Simulation summary

compound	space group	method	ΔH$_f$ [eV atom⁻¹]
TiSnS$_3$	R$\bar{3}$, #148	r2SCAN+rVV10	-1.03
defect stannite HgIn$_2$Te$_4$	-	r2SCAN	-0.41